Relaxed structures from a DFT study of these cases:
- N on O's site with added F near the interface of amorphous HfO2 on amorphous In2O3
- N on O's site near the interface of amorphous HfO2 on amorphous In2O3

They can include metastable forms and reference structures, such as a clean host or a free molecule. Learned potentials proposed many of the starting structures, and made any amorphous part.

A periodic cell (FHf40In52NO157, charge -2), relaxed in r2SCAN:
251
Lattice="11 0 0 0 11 0 0 0 26.2338" pbc="T T T"
O 10.892 9.498 0.006
Hf 7.728 8.134 0.215
O 5.83 9.493 0.243
Hf 5.518 5.536 0.281
O 9.528 7.164 0.269
O 10.961 4.574 0.405
O 1.056 0.865 0.548
O 3.833 6.495 0.514
In 9.832 0.235 0.643
In 1.77 5.707 0.65
O 7.732 0.844 0.728
O 2.704 3.699 0.977
O 2.785 9.734 1.097
In 5.717 0.379 1.372
In 0.747 2.914 1.393
In 4.293 8.331 1.41
O 3.777 1.318 1.588
O 6.429 7.226 1.588
O 8.669 9.348 1.66
O 9.879 1.996 1.892
In 10.747 8.376 1.908
In 7.924 2.942 2.021
O 5.577 4.654 2.058
O 1.546 7.322 2.073
In 2.113 0.201 2.445
O 6.111 2.06 2.595
In 4.195 3.131 2.68
O 8.288 4.87 2.812
O 1.036 4.817 2.857
O 0.207 10.23 3.065
O 5.596 10.23 3.2
O 1.348 2.009 3.269
In 7.472 9.305 3.326
In 6.537 5.999 3.388
O 4.251 7.588 3.394
In 10.151 5.348 3.55
O 10.103 7.462 3.709
In 2.359 6.533 3.806
In 10.245 1.506 3.936
O 8.232 2.199 4.091
O 3.5 4.613 4.134
O 7.227 7.644 4.419
O 2.681 10.689 4.5
In 6.327 1.088 4.573
O 4.356 2.142 4.629
In 1.603 3.657 4.641
O 10.462 3.491 4.752
In 4.223 9.172 4.816
O 7.939 10.617 4.845
In 0.827 9.725 5.078
O 2.24 8.142 5.264
O 6.457 5.128 5.354
In 8.336 3.67 5.621
O 9.282 5.548 5.621
O 1.338 5.644 5.568
In 9.036 7.574 5.57
O 10.675 0.546 5.699
In 4.794 3.9 5.8
O 5.099 10.818 6.079
In 3.245 0.978 6.185
O 6.697 2.521 6.205
O 1.806 2.588 6.421
O 10.38 8.976 6.435
O 4.625 8.122 6.617
In 8.928 10.564 6.659
In 10.829 5.016 6.983
In 2.681 6.839 6.993
In 6.077 6.576 7.053
O 7.702 8.045 7.071
O 4.272 5.425 7.198
O 4.236 2.551 7.386
O 9.669 3.243 7.486
In 0.343 1.62 7.566
O 1.906 10.913 7.612
In 6.067 1.649 7.938
In 5.615 9.595 7.908
O 7.368 10.925 8.027
O 1.632 5.044 8.152
O 10.076 6.464 8.3
O 10.058 0.202 8.363
O 7.329 5.316 8.519
O 1.621 7.799 8.469
In 0.334 9.399 8.543
In 2.915 3.534 8.656
O 4.735 0.304 8.915
In 8.271 7.327 9.023
O 6.035 7.864 8.981
O 1.481 2.099 9.384
In 8.75 3.708 9.434
O 6.727 2.609 9.633
O 9.534 8.966 9.627
In 0.733 6.176 9.652
In 2.74 0.1 9.762
In 8.602 10.941 9.996
In 6.031 4.805 10.104
O 4.164 3.951 10.193
O 10.528 4.491 10.197
O 1.07 10.027 10.479
F 2.814 6.675 10.642
O 3.784 9.343 10.618
O 9.328 1.932 10.658
O 6.668 10.287 10.806
In 5.52 1.101 10.904
In 5.58 8.313 11.034
In 0.363 2.8 11.119
O 7.906 7.512 11.114
O 3.527 1.251 11.371
O 7.805 4.461 11.351
O 0.454 7.153 11.457
N 5.494 6.221 11.615
In 2.136 8.558 11.599
O 1.749 4.402 11.808
In 9.722 8.337 11.759
In 3.699 5.16 11.97
O 9.015 10.328 12.045
O 6.726 1.375 12.538
In 8.27 2.776 12.488
In 7.414 6.164 12.673
O 0.875 1.504 12.791
In 0.115 5.485 12.831
O 10.231 3.635 12.962
In 2.925 2.247 13.116
In 7.158 10.396 13.146
O 4.536 3.524 13.19
O 5.838 8.795 13.198
O 0.189 9.04 13.337
O 9.409 6.824 13.354
In 10.424 10.964 13.383
O 3.078 8.649 13.494
O 9.191 1.551 14.039
O 3.891 5.906 14.158
O 7.233 3.612 14.314
O 1.635 3.746 14.367
O 3.573 0.847 14.548
O 6.433 6.214 14.577
Hf 4.655 7.887 14.636
In 2.216 10.192 14.633
Hf 0.098 2.571 14.657
O 0.689 6.309 14.695
O 8.735 9.288 14.671
Hf 5.35 4.29 14.845
O 6.847 0.322 15.14
Hf 10.402 7.974 15.058
O 0.52 0.447 15.174
Hf 2.358 5.439 15.502
Hf 7.895 2.171 15.633
O 9.684 3.573 15.715
O 1.173 8.713 15.719
O 6.188 8.434 15.908
O 3.592 3.817 15.995
O 3.811 9.649 16.026
Hf 4.863 0.513 16.142
O 9.159 6.471 16.235
O 5.868 2.533 16.284
O 3.365 7.079 16.314
Hf 7.127 6.814 16.494
Hf 8.048 10.015 16.455
O 9.104 0.776 16.589
O 0.862 2.361 16.669
O 5.721 5.303 16.751
O 10.036 9.349 16.904
Hf 9.375 4.693 17.304
Hf 2.328 8.472 17.324
Hf 0.068 0.646 17.375
O 1.701 4.997 17.379
O 8.028 3.175 17.516
O 6.207 10.664 17.472
O 3.629 1.086 17.602
Hf 2.557 3.058 17.642
O 7.851 8.323 17.791
O 1.498 10.32 17.917
Hf 6.227 3.91 18.02
O 0.679 7.44 18.134
O 7.646 5.567 18.281
O 4.396 3.335 18.581
O 10.59 4.41 18.811
Hf 9.944 8.572 18.796
O 8.463 10.347 18.826
O 10.085 1.496 19.033
O 1.507 1.597 18.998
Hf 6.564 9.637 19.111
O 3.202 8.97 19.184
Hf 1.209 5.781 19.349
Hf 2.913 0.089 19.355
O 5.84 7.788 19.382
O 2.122 3.839 19.635
O 3.161 6.191 19.589
O 9.086 7.132 19.9
O 4.96 10.689 19.909
Hf 0.241 2.87 20.113
O 6.122 4.421 20.1
Hf 7.156 6.357 20.208
O 10.499 9.844 20.25
Hf 8.945 0.55 20.415
Hf 4.08 3.616 20.529
Hf 4.027 7.61 20.514
O 7.205 1.754 20.588
O 0.532 7.372 20.658
O 3.658 1.652 20.816
O 7.174 10.197 21.063
O 0.292 4.87 21.192
O 1.943 10.684 21.22
O 9.587 2.442 21.332
O 8.429 5.092 21.304
Hf 5.624 0.729 21.527
O 5.492 6.606 21.53
Hf 0.858 9.044 21.731
Hf 7.449 3.441 21.824
Hf 9.917 6.486 21.827
O 1.088 2.418 21.995
O 3.203 4.69 21.981
O 7.813 7.565 21.979
O 2.803 8 22.068
O 5.378 2.805 22.158
O 9.337 0.077 22.37
O 10.023 8.482 22.639
O 4.269 10.873 22.729
Hf 2.493 1.024 22.802
Hf 8.052 9.519 22.872
Hf 1.327 4.41 23.014
O 6.478 4.734 23.21
O 0.64 6.416 23.223
Hf 10.248 1.741 23.27
Hf 6.531 6.756 23.378
O 6.798 0.271 23.52
O 8.228 2.72 23.494
Hf 4.451 4.369 23.61
O 6.171 8.784 23.647
O 0.837 0.547 23.823
O 2.998 2.792 23.804
O 1.166 8.99 23.827
O 9.191 6.251 23.886
O 10.763 3.611 24.004
O 4.608 6.395 24.032
Hf 2.639 7.27 24.039
O 2.518 5.197 24.485
Hf 5.049 10.274 24.541
Hf 10.477 7.837 24.686
O 8.59 8.99 24.792
O 3.162 0.42 24.856
O 3.525 8.896 24.924
O 9.386 1.079 25.012
Hf 7.454 1.724 25.092
In 9.396 4.709 25.298
O 6.931 6.527 25.421
O 4.969 3.88 25.514
Hf 1.783 10.102 25.529
O 5.492 1.13 25.56
O 1.264 7.318 25.611
In 3.539 2.245 25.867
O 7.861 3.542 26.142

A periodic cell (FHf40In52NO157, charge -2), relaxed in r2SCAN:
251
Lattice="11 0 0 0 11 0 0 0 26.2338" pbc="T T T"
O 10.899 9.441 0.055
O 0.039 4.484 0.239
Hf 5.376 5.5 0.205
Hf 7.748 8.146 0.232
O 5.87 9.463 0.194
O 9.521 7.137 0.28
In 9.807 0.18 0.61
O 1.068 0.786 0.556
O 3.775 6.538 0.618
O 7.709 0.835 0.72
In 1.696 5.698 0.82
O 2.745 3.658 1.008
O 2.767 9.621 1.17
In 5.716 0.332 1.37
In 0.739 2.858 1.366
In 4.412 8.357 1.535
O 3.759 1.244 1.608
O 8.653 9.377 1.688
O 9.875 1.924 1.847
O 6.522 7.387 1.795
In 7.918 2.839 1.983
O 5.54 4.647 2
In 10.665 8.429 2.039
O 1.316 7.21 2.296
In 2.101 0.125 2.497
O 6.069 2.016 2.604
In 4.17 3.097 2.701
O 0.913 4.606 2.724
O 8.382 4.761 2.711
O 5.511 9.991 3.039
O 0.199 10.208 3.232
O 1.304 1.919 3.272
In 6.693 5.835 3.298
In 7.39 9.026 3.338
O 4.125 7.555 3.467
In 10.175 5.336 3.628
O 9.679 7.439 3.635
In 10.208 1.385 3.873
In 2.329 6.561 3.989
O 8.187 2.074 4.054
O 3.39 4.591 4.22
O 2.685 10.663 4.541
In 6.322 1.021 4.58
In 1.509 3.573 4.594
O 7.018 7.434 4.616
O 4.332 2.109 4.662
O 10.363 3.385 4.783
In 4.181 9.154 4.804
O 7.841 10.433 4.801
O 6.428 4.848 5.194
O 0.871 5.61 5.225
In 0.885 9.85 5.376
O 2.22 8.09 5.516
In 8.312 3.503 5.633
O 9.066 5.501 5.631
O 10.469 0.616 5.738
In 9.085 7.563 5.651
In 4.72 3.842 5.829
O 5.125 10.743 5.934
In 3.272 0.92 6.311
O 6.722 2.323 6.297
O 1.804 2.584 6.419
In 6.25 6.557 6.523
O 10.294 9.022 6.494
O 4.682 8.066 6.595
In 8.816 10.583 6.65
In 10.732 5.003 6.893
O 7.638 8.119 7.072
O 4.464 5.488 7.246
In 2.869 7.045 7.341
O 1.607 10.833 7.295
In 0.243 1.673 7.506
O 4.213 2.606 7.467
O 9.618 3.295 7.56
In 5.631 9.51 7.804
In 5.942 1.525 8.037
O 1.615 5.138 7.977
O 7.268 10.829 8.046
O 9.992 6.502 8.169
O 4.348 0.122 8.442
O 9.918 0.315 8.405
O 7.246 5.439 8.451
O 1.478 7.956 8.57
In 2.88 3.641 8.688
In 0.271 9.613 8.661
In 8.234 7.408 8.976
O 5.971 7.926 9.11
O 1.508 2.16 9.328
In 8.529 3.851 9.44
In 5.442 5.823 9.497
In 0.622 6.233 9.515
F 3.347 6.479 9.497
O 6.996 2.3 9.58
O 9.479 9.049 9.683
In 8.408 0.132 10.029
In 2.937 0.197 10
O 4.407 4.041 10.08
O 10.37 4.627 10.255
O 1.073 10.323 10.575
O 3.631 9.338 10.739
O 9.422 1.972 10.76
O 6.59 10.371 10.861
In 0.372 2.871 11.011
O 7.935 7.392 11.059
In 5.605 2.637 11.196
In 5.523 8.572 11.15
O 3.772 1.55 11.323
O 0.53 7.248 11.327
O 7.466 4.308 11.352
O 1.796 4.687 11.45
N 5.338 6.463 11.555
In 9.632 8.371 11.734
In 1.953 8.742 11.754
In 3.705 5.271 11.977
O 8.904 10.341 12.161
In 8.473 2.886 12.521
In 7.284 6.086 12.516
O 1.008 1.585 12.649
O 6.785 1.659 12.555
In 0.158 5.547 12.626
O 10.391 3.692 12.931
O 4.671 3.594 13.016
In 6.93 10.673 12.997
In 10.576 0.086 13.072
In 3.043 2.211 13.172
O 9.471 6.788 13.254
O 5.794 8.971 13.333
O 0.131 9.062 13.252
O 3.02 8.628 13.563
O 9.34 1.597 13.994
O 1.807 3.688 14.2
O 3.978 5.857 14.154
O 7.356 3.733 14.329
O 3.7 0.786 14.51
O 0.814 6.205 14.521
O 6.509 6.318 14.452
Hf 0.206 2.562 14.634
Hf 4.693 7.857 14.67
In 2.216 10.169 14.732
Hf 5.462 4.339 14.843
Hf 10.451 7.74 14.937
O 0.575 0.441 15.006
O 7.015 0.311 15.122
O 8.627 8.664 15.254
Hf 2.42 5.386 15.476
Hf 7.988 2.2 15.578
O 9.807 3.565 15.71
O 1.062 8.651 15.765
O 3.686 3.802 15.941
Hf 4.94 0.52 16.148
O 3.792 9.658 16.071
O 5.943 2.536 16.203
O 5.96 8.239 16.159
O 9.467 6.389 16.29
O 3.324 7.059 16.253
Hf 7.366 6.956 16.385
O 9.236 0.888 16.528
O 1.013 2.317 16.574
O 5.917 5.336 16.619
Hf 8.205 10.124 16.613
Hf 9.46 4.645 17.328
Hf 2.379 8.468 17.322
O 10.185 9.729 17.294
Hf 0.14 0.63 17.427
O 1.761 4.964 17.354
O 6.22 10.575 17.397
O 8.069 3.157 17.491
O 3.737 1.119 17.601
Hf 2.633 3.027 17.633
O 8.001 8.355 17.873
O 1.679 10.347 17.852
Hf 6.308 3.973 17.971
O 7.733 5.605 18.232
O 0.768 7.412 18.183
O 4.467 3.416 18.533
O 10.674 4.368 18.828
O 8.286 10.577 18.805
Hf 10.108 8.492 18.882
O 10.153 1.462 19.05
O 1.559 1.575 18.963
Hf 6.548 9.623 19.114
O 3.252 8.907 19.209
Hf 2.97 0.058 19.362
Hf 1.28 5.743 19.377
O 5.886 7.761 19.465
O 2.179 3.798 19.617
O 3.232 6.128 19.641
O 9.148 7.068 19.943
O 4.987 10.7 19.884
Hf 0.3 2.836 20.127
O 6.203 4.427 20.066
Hf 7.21 6.347 20.213
O 10.475 9.824 20.296
Hf 8.935 0.562 20.414
Hf 4.134 3.615 20.501
O 7.208 1.748 20.62
Hf 4.072 7.557 20.584
O 0.563 7.389 20.675
O 3.699 1.647 20.785
O 7.159 10.155 21.075
O 0.362 4.869 21.187
O 1.972 10.644 21.199
O 9.613 2.429 21.315
O 8.464 5.073 21.347
Hf 5.641 0.712 21.541
O 5.527 6.539 21.607
Hf 7.468 3.43 21.834
Hf 0.889 9.029 21.802
Hf 9.932 6.47 21.865
O 1.123 2.389 21.987
O 3.221 4.632 21.966
O 7.841 7.543 21.986
O 5.392 2.81 22.147
O 2.822 7.938 22.13
O 9.311 0.057 22.367
O 10.045 8.46 22.68
O 4.269 10.841 22.718
Hf 2.499 0.988 22.816
Hf 8.058 9.489 22.873
Hf 1.336 4.375 23.025
Hf 10.244 1.697 23.257
O 6.52 4.682 23.268
O 0.591 6.363 23.291
Hf 6.623 6.695 23.439
O 6.783 0.234 23.507
O 8.226 2.65 23.472
Hf 4.464 4.325 23.588
O 6.192 8.726 23.653
O 0.823 0.481 23.761
O 3.006 2.741 23.816
O 10.725 3.585 23.928
O 9.089 6.245 23.908
O 1.191 8.925 23.889
Hf 2.665 7.22 24.122
O 4.68 6.319 24.166
O 2.562 5.157 24.442
Hf 5.056 10.219 24.538
Hf 10.484 7.797 24.744
O 8.608 8.988 24.812
O 3.142 0.356 24.865
O 9.378 1.037 24.998
O 3.557 8.848 24.96
Hf 7.438 1.688 25.077
In 9.386 4.666 25.282
O 4.952 3.809 25.495
O 6.887 6.518 25.548
O 5.476 1.084 25.552
Hf 1.814 10.021 25.613
O 1.288 7.265 25.679
In 3.527 2.182 25.888
O 7.867 3.48 26.107

A periodic cell (FHf40In52NO157, charge -2), relaxed in r2SCAN:
251
Lattice="11 0 0 0 11 0 0 0 26.2338" pbc="T T T"
O 10.884 9.521 0.004
Hf 7.709 8.171 0.2
O 5.877 9.504 0.186
Hf 5.527 5.549 0.305
O 9.527 7.178 0.258
O 10.981 4.606 0.397
O 1.047 0.88 0.565
In 1.8 5.737 0.619
O 3.869 6.538 0.568
In 9.833 0.259 0.667
O 7.726 0.87 0.746
O 2.706 3.718 0.988
O 2.818 9.721 1.103
In 5.714 0.371 1.372
In 0.74 2.946 1.407
In 4.378 8.372 1.525
O 3.776 1.328 1.594
O 6.442 7.246 1.613
O 8.656 9.354 1.657
O 9.854 2.04 1.914
In 10.727 8.359 1.894
In 7.882 2.973 2.055
O 5.613 4.61 2.063
O 1.529 7.31 2.077
In 2.107 0.2 2.437
O 6.118 1.987 2.663
In 4.204 3.114 2.692
O 8.258 4.904 2.825
O 1.011 4.806 2.868
O 5.458 9.978 3.001
O 0.208 10.207 3.018
O 1.328 2.003 3.272
In 7.418 9.272 3.294
In 6.47 6.014 3.422
O 4.287 7.456 3.465
In 10.125 5.354 3.562
O 10.086 7.471 3.719
In 2.356 6.504 3.793
In 10.22 1.574 3.95
O 3.509 4.579 4.13
O 8.214 2.269 4.16
O 7.198 7.649 4.455
O 2.668 10.666 4.481
O 4.353 2.122 4.644
In 1.611 3.65 4.632
In 6.344 1.129 4.674
O 10.471 3.532 4.799
In 4.221 9.124 4.832
O 7.897 10.628 4.771
In 0.805 9.701 5.014
O 2.238 8.138 5.248
O 6.432 5.125 5.379
O 1.361 5.647 5.557
O 9.247 5.568 5.638
In 9.005 7.588 5.579
O 10.633 0.531 5.659
In 8.279 3.709 5.701
In 4.786 3.856 5.827
O 5.105 10.765 6.017
In 3.25 0.94 6.156
O 6.651 2.537 6.298
O 1.811 2.575 6.402
O 10.387 8.974 6.406
O 4.625 8.092 6.646
In 8.896 10.543 6.614
In 10.841 5.019 6.934
In 2.697 6.841 6.973
In 6.055 6.535 7.079
O 7.698 8.169 7.098
O 4.235 5.366 7.2
O 4.201 2.475 7.414
In 0.299 1.622 7.494
O 9.709 3.242 7.464
O 1.863 10.925 7.566
O 7.355 10.985 7.95
In 5.725 9.533 7.966
In 6.015 1.65 8.087
O 1.619 5.073 8.13
O 10.118 6.499 8.244
O 10.055 0.168 8.327
O 7.391 5.339 8.46
O 1.691 7.819 8.484
In 0.344 9.377 8.482
In 2.914 3.583 8.605
O 4.67 0.198 8.906
In 8.295 7.303 8.991
O 5.991 7.69 8.956
O 1.439 2.142 9.329
In 8.816 3.682 9.399
O 6.913 2.739 9.52
In 2.62 0.283 9.63
In 0.739 6.21 9.616
O 9.591 8.93 9.624
In 8.601 10.891 9.968
O 4.178 4.022 10.108
In 6.118 4.709 10.071
O 10.56 4.504 10.182
O 1.166 10.011 10.412
O 6.744 9.954 10.399
O 9.372 1.829 10.664
F 2.965 6.789 10.729
O 4.027 9.415 10.874
In 5.226 0.219 11.108
In 0.35 2.792 11.114
O 7.997 7.354 11.097
In 5.714 8.086 11.053
O 3.447 1.238 11.338
O 7.893 4.34 11.353
O 0.545 7.143 11.44
In 2.213 8.624 11.598
N 5.62 6.061 11.661
In 9.773 8.286 11.707
O 1.816 4.361 11.762
In 3.761 5.126 11.919
O 8.965 10.231 12.07
O 6.68 0.99 12.376
In 8.143 2.551 12.374
In 7.559 5.973 12.675
O 0.886 1.496 12.765
In 0.201 5.42 12.776
O 10.238 3.605 12.922
In 2.923 2.261 13.096
O 4.507 3.549 13.214
O 5.844 8.768 13.219
O 9.507 6.785 13.326
O 0.171 9.043 13.286
In 10.456 10.981 13.291
In 7.285 10.238 13.406
O 3.02 8.751 13.533
O 9.162 1.511 13.982
O 7.165 3.441 14.145
O 4.022 5.972 14.214
O 1.633 3.749 14.346
O 3.586 0.873 14.544
Hf 0.074 2.587 14.632
O 6.775 6.016 14.622
O 0.794 6.31 14.602
Hf 4.544 7.987 14.693
In 2.16 10.264 14.695
Hf 5.404 4.307 14.829
Hf 10.437 7.863 14.948
O 8.752 9.219 14.858
O 0.483 0.481 15.146
O 6.885 0.354 15.207
Hf 2.414 5.436 15.497
Hf 7.904 2.229 15.609
O 9.649 3.63 15.652
O 1.076 8.739 15.743
O 6.091 8.355 15.933
O 3.604 3.828 15.987
O 3.784 9.687 16.021
Hf 4.863 0.571 16.151
O 5.881 2.589 16.273
O 9.289 6.525 16.268
O 3.297 7.135 16.307
Hf 7.178 6.846 16.465
O 9.129 0.921 16.595
O 0.852 2.408 16.649
Hf 8.13 10.143 16.602
O 5.707 5.373 16.738
O 10.128 9.704 17.178
Hf 9.399 4.723 17.29
Hf 2.285 8.516 17.34
Hf 0.068 0.673 17.424
O 1.7 5.037 17.361
O 8.016 3.247 17.487
O 6.159 10.636 17.459
O 3.655 1.153 17.608
Hf 2.542 3.085 17.635
O 7.946 8.387 17.78
O 1.607 10.402 17.866
Hf 6.217 3.985 18.008
O 0.67 7.477 18.151
O 7.666 5.622 18.258
O 4.386 3.409 18.575
O 10.593 4.437 18.813
Hf 9.99 8.586 18.849
O 8.331 10.495 18.856
O 1.498 1.628 18.997
O 10.08 1.528 19.067
Hf 6.515 9.675 19.139
O 3.202 8.993 19.19
Hf 2.92 0.129 19.364
Hf 1.204 5.804 19.358
O 5.848 7.804 19.372
O 2.109 3.869 19.633
O 3.156 6.206 19.595
O 9.07 7.154 19.929
O 4.945 10.742 19.92
Hf 0.234 2.903 20.131
O 6.127 4.464 20.091
Hf 7.157 6.387 20.209
O 10.469 9.894 20.271
Hf 8.909 0.612 20.441
Hf 4.072 3.666 20.526
Hf 4.023 7.628 20.512
O 7.183 1.804 20.619
O 0.507 7.426 20.643
O 3.652 1.704 20.815
O 7.13 10.23 21.098
O 0.291 4.913 21.193
O 1.934 10.724 21.214
O 8.422 5.125 21.323
O 9.571 2.492 21.352
O 5.486 6.635 21.53
Hf 5.607 0.777 21.554
Hf 0.852 9.087 21.743
Hf 9.902 6.522 21.84
Hf 7.438 3.484 21.851
O 1.079 2.461 22.003
O 3.187 4.726 21.991
O 7.803 7.597 21.992
O 2.789 8.034 22.05
O 5.359 2.858 22.17
O 9.31 0.12 22.39
O 10.014 8.519 22.643
O 4.249 10.916 22.737
Hf 2.474 1.059 22.817
Hf 8.037 9.553 22.879
Hf 1.315 4.445 23.028
O 6.467 4.771 23.228
O 0.643 6.458 23.221
Hf 10.231 1.779 23.291
Hf 6.512 6.793 23.382
O 6.778 0.312 23.538
O 8.209 2.752 23.517
Hf 4.44 4.399 23.619
O 6.159 8.818 23.639
O 0.816 0.582 23.816
O 2.982 2.824 23.817
O 1.164 9.029 23.821
O 9.193 6.285 23.895
O 10.744 3.655 24.009
O 4.587 6.43 24.02
Hf 2.634 7.306 24.023
O 2.502 5.232 24.509
Hf 5.041 10.301 24.549
Hf 10.474 7.877 24.687
O 8.588 9.021 24.793
O 3.141 0.443 24.872
O 3.524 8.925 24.894
O 9.381 1.12 25.039
Hf 7.446 1.757 25.117
In 9.387 4.76 25.331
O 6.915 6.552 25.427
O 4.956 3.913 25.521
O 5.478 1.161 25.583
O 1.28 7.379 25.611
Hf 1.796 10.091 25.558
In 3.528 2.267 25.877
O 7.847 3.579 26.167

A periodic cell (FHf40In52NO157, charge +5, net moment 1 μB), relaxed in r2SCAN:
251
Lattice="11 0 0 0 11 0 0 0 26.2338" pbc="T T T"
O 10.898 9.508 0.002
Hf 5.41 5.513 0.134
Hf 7.752 8.21 0.231
O 9.529 7.207 0.276
O 5.83 9.5 0.304
O 10.883 4.548 0.414
In 9.785 0.234 0.638
O 1.029 0.876 0.573
O 3.777 6.502 0.59
O 7.71 0.962 0.698
In 1.669 5.708 0.768
O 2.689 3.698 0.976
O 2.743 9.761 1.123
In 5.793 0.395 1.424
In 0.71 2.892 1.363
In 4.251 8.374 1.356
O 3.863 1.333 1.611
O 8.67 9.492 1.634
In 7.908 2.949 1.805
O 5.633 4.659 1.93
O 6.679 7.409 1.862
In 10.656 8.429 1.934
O 9.817 1.99 1.973
O 1.41 7.335 2.181
In 2.159 0.209 2.48
In 4.239 3.162 2.643
O 6.255 2.103 2.753
O 0.952 4.802 2.839
O 0.229 10.234 3.131
O 8.217 4.485 3.223
O 1.356 2.006 3.254
In 7.405 8.971 3.27
O 5.753 10.292 3.316
In 6.54 5.891 3.375
O 4.2 7.68 3.357
O 9.651 7.431 3.54
In 10.098 5.391 3.587
In 2.407 6.551 3.805
In 10.35 1.396 3.915
O 3.501 4.619 4.087
O 2.728 10.595 4.506
In 6.257 1.006 4.599
O 4.257 2.079 4.584
In 1.588 3.667 4.568
O 6.808 7.489 4.718
O 8.416 1.42 4.827
O 10.391 3.483 4.766
In 4.289 9.119 4.89
O 8.341 9.694 4.954
In 0.851 9.632 5.093
O 6.359 4.952 5.291
In 8.275 3.572 5.43
O 2.311 8.096 5.362
O 1.27 5.654 5.512
In 8.883 7.757 5.585
O 10.969 0.544 5.712
O 9.152 5.665 5.663
In 4.715 3.757 5.784
In 3.189 0.952 6.092
O 6.547 2.547 6.143
O 5.16 10.782 6.125
O 1.869 2.694 6.401
In 9.046 10.908 6.431
In 6.002 6.516 6.631
O 10.453 8.917 6.564
In 10.757 4.95 6.818
O 4.623 8.099 6.852
In 2.537 6.787 7.036
O 4.136 5.322 7.143
O 7.403 7.998 7.364
In 0.353 1.74 7.514
O 4.201 2.345 7.504
O 9.641 3.227 7.45
O 1.972 10.964 7.606
In 6.093 1.552 7.896
In 5.866 9.527 7.859
O 7.512 10.988 7.895
O 1.479 5.006 8.15
O 10.154 0.217 8.348
F 7.105 5.545 8.439
In 3.034 3.74 8.479
O 9.825 5.989 8.464
In 0.47 9.453 8.471
O 1.456 7.638 8.588
O 4.838 0.071 9.045
In 8.492 7.416 8.974
In 8.575 4.073 9.185
O 1.557 2.251 9.31
O 7.055 2.657 9.301
In 2.773 0.501 9.512
In 0.577 5.952 9.742
O 9.748 8.899 9.785
O 4.29 8.524 9.945
O 6.873 9.462 9.929
In 8.669 10.811 9.858
O 4.131 4.013 10.218
N 4.036 7.313 10.214
O 10.249 4.288 10.342
O 1.409 10.153 10.355
O 5.065 6.541 10.694
In 5.745 3.009 10.947
O 2.932 7.042 10.906
In 0.395 2.756 11.006
O 9.729 1.252 11.133
O 8.155 6.863 11.081
In 5.369 10.8 11.083
O 3.75 1.148 11.332
In 6.469 7.955 11.291
O 7.541 4.09 11.417
O 1.624 4.583 11.471
O 0.449 7.074 11.489
In 1.777 8.731 11.749
O 6.659 1.253 11.751
In 3.58 5.159 11.91
In 9.689 8.181 11.876
O 8.601 9.979 12.168
In 8.35 2.36 12.356
O 5.581 9.287 12.566
O 0.991 1.673 12.741
In 10.413 0.089 12.932
O 4.644 3.583 12.929
In 8.279 5.274 12.964
In 0.379 5.457 12.979
In 3.057 2.17 13.074
O 10.014 3.858 13.07
O 0.164 9.194 13.184
O 3.023 9.09 13.339
O 9.611 6.805 13.488
In 7.218 9.838 13.746
O 3.835 6.102 13.86
O 9.308 1.492 14.02
O 7.259 3.21 14.112
O 1.646 3.879 14.151
O 6.78 5.774 14.268
O 3.729 0.923 14.556
Hf 0.122 2.612 14.634
Hf 4.226 8.057 14.607
Hf 5.537 4.139 14.766
O 0.829 6.358 14.815
In 2.192 10.442 14.75
O 6.146 8.226 14.934
O 8.745 9.041 14.932
O 0.496 0.542 15.081
O 6.995 0.288 15.182
Hf 10.491 7.931 15.249
Hf 2.495 5.395 15.498
Hf 8.026 2.134 15.693
O 9.673 3.557 15.736
O 1.267 8.817 15.693
O 3.693 3.772 15.78
O 3.882 9.687 16.006
Hf 7.175 6.857 16.149
Hf 4.971 0.596 16.226
O 5.963 2.558 16.215
O 9.202 6.446 16.202
O 3.417 7.119 16.217
O 0.986 2.463 16.546
O 5.816 5.335 16.5
O 9.281 0.796 16.643
Hf 8.25 10.051 16.692
O 10.036 9.047 17.049
Hf 0.221 0.801 17.415
Hf 9.359 4.728 17.352
O 1.909 5.005 17.354
O 7.213 8.4 17.391
Hf 2.394 8.517 17.379
O 6.347 10.857 17.524
O 3.665 1.101 17.593
O 8.033 3.185 17.553
Hf 2.644 3.062 17.659
Hf 6.281 4.046 17.981
O 1.483 10.304 17.954
O 0.864 7.397 18.095
O 7.634 5.662 18.186
O 4.464 3.427 18.496
O 10.69 4.439 18.733
O 8.553 10.126 18.839
O 1.554 1.647 18.91
O 10.138 1.496 19.024
Hf 10.288 8.576 19.038
Hf 6.537 9.649 19.125
O 3.274 8.985 19.185
Hf 2.965 0.097 19.433
Hf 1.325 5.77 19.357
O 5.857 7.839 19.515
O 2.189 3.837 19.605
O 3.254 6.207 19.61
O 9.065 7.255 19.805
O 4.986 10.719 19.906
O 6.173 4.48 20.044
Hf 0.269 2.904 20.123
Hf 7.174 6.406 20.227
Hf 8.97 0.545 20.421
O 10.607 9.981 20.392
Hf 4.152 3.646 20.493
O 7.247 1.768 20.568
O 0.521 7.497 20.583
Hf 4.074 7.607 20.619
O 3.697 1.682 20.769
O 7.213 10.22 21.028
O 0.357 4.926 21.124
O 8.499 5.127 21.241
O 2.033 10.68 21.226
O 9.62 2.457 21.299
Hf 5.673 0.762 21.541
O 5.514 6.586 21.615
Hf 7.514 3.469 21.785
Hf 9.922 6.54 21.846
O 3.243 4.686 21.923
Hf 0.928 9.088 21.855
O 1.123 2.438 21.956
O 7.849 7.574 21.963
O 5.427 2.848 22.102
O 2.8 7.976 22.138
O 9.299 0.128 22.372
O 10.047 8.522 22.661
O 4.295 10.902 22.729
Hf 2.53 1.063 22.814
Hf 8.062 9.539 22.877
Hf 1.355 4.439 22.979
O 6.55 4.74 23.208
O 0.58 6.419 23.207
Hf 10.268 1.749 23.262
O 6.799 0.298 23.478
O 8.268 2.739 23.452
Hf 4.488 4.378 23.544
Hf 6.644 6.744 23.45
O 6.201 8.786 23.661
O 0.845 0.517 23.758
O 3.034 2.81 23.776
O 9.091 6.295 23.871
O 1.205 8.966 23.91
O 10.795 3.63 23.957
Hf 2.674 7.27 24.14
O 4.708 6.351 24.187
O 2.567 5.21 24.4
Hf 5.052 10.28 24.544
Hf 10.478 7.865 24.73
O 8.608 9.04 24.796
O 3.156 0.44 24.851
O 9.386 1.111 25.008
Hf 7.439 1.737 25.012
O 3.557 8.897 25.014
In 9.411 4.705 25.21
O 4.976 3.823 25.447
O 6.905 6.583 25.546
O 5.505 1.099 25.56
O 1.248 7.232 25.635
Hf 1.773 10.153 25.568
In 3.553 2.246 25.865
O 7.835 3.601 26.04
